Computed values

compound; symmetry; system; theory; remark; result
alpha-quartz O2Si; P3221; Ga–C defect pair (GaSi–CSi); DFT-HSE06; the host may rearrange around C_Si–Ga_Si(+1); pairing energy (C_Si^1+ + Ga_Si^0 → (C_Si–Ga_Si)^1+, isolated defects minus complex) 0.89 eV
beta-Ga2O3; -; H–C defect pair (H_i–C_O); DFT-HSE06; "C_O–H_i(+5) may not be converged; the host may rearrange around C_O–H_i(+5); C_O(+5) may not be converged"; pairing energy (Fermi level at the host's own trapped hole's level, isolated defects minus complex) -1.65 eV
baddeleyite (O2Zr); -; Y–Ti defect pair (YZr–TiZr); PBE0; the host may rearrange around Ti_Zr–Y_Zr(+1); pairing energy (Ti_Zr^1+ + Y_Zr^0 → (Ti_Zr–Y_Zr)^1+, isolated defects minus complex) 0.35 eV
monoclinic HfO2; P21/c; La–Al defect pair (LaHf–AlHf); DFT-HSE06; -; "pairing energy (EF at midgap, isolated defects minus complex) 0.42 eV; pairing energy (EF at the CBM, isolated defects minus complex) 0.42 eV"
diamond cubic Si; Fd-3m; N on Si's site next to Se on Si's site; DFT-HSE06; -; "pairing energy (EF at the VBM, isolated defects minus complex) 1.53 eV; pairing energy (EF at midgap, isolated defects minus complex) 2.54 eV; pairing energy (EF at the CBM, isolated defects minus complex) 2.16 eV; pairing energy (neutral pair from neutral constituents, isolated defects minus complex) 2.38 eV"
4H-CSi; -; Ge–Al defect pair (GeSi–AlSi); DFT-HSE06; -; "pairing energy (Al_Si^0 + Ge_Si^0 → (Al_Si–Ge_Si)^0, isolated defects minus complex) 0.00 eV; pairing energy (Al_Si^1- + Ge_Si^0 → (Al_Si–Ge_Si)^1-, isolated defects minus complex) -0.05 eV"
HfO4Zr; Pc; O–O defect pair (O_i–O_i), alloy with ordered site occupancy; PBE0; the host may rearrange around O_i(+2); pairing energy (O_i^0 + O_i^2+ → (O_i–O_i)^2+, isolated defects minus complex) 0.43 eV
zinc-blende GaAs; F-43m; Se on As's site next to Zn on Ga's site; DFT-r2SCAN; -; pairing energy (Se_As^1+ + Zn_Ga^1- → (Se_As–Zn_Ga)^0, isolated defects minus complex) 0.51 eV
alpha-Al2O3; R-3c; O–H defect pair (O_i–H_i); DFT-r2SCAN; the host may rearrange around H_i–O_i(-3); pairing energy (H_i^1- + O_i^2- → (H_i–O_i)^3-, isolated defects minus complex) -0.24 eV
GaInO4Zn; P2/m; H–vacancy defect pair (H_i–V_Zn), alloy with ordered site occupancy; DFT-HSE06; "the host may rearrange around v_Zn–H_i(+2); a lower state of v_Zn–H_i(+2) may be missing; the host may rearrange around v_Zn(+1); a lower state of v_Zn(+1) may be missing"; pairing energy (V_Zn^1+ + H_i^1+ → (V_Zn–H_i)^2+, isolated defects minus complex) 0.71 eV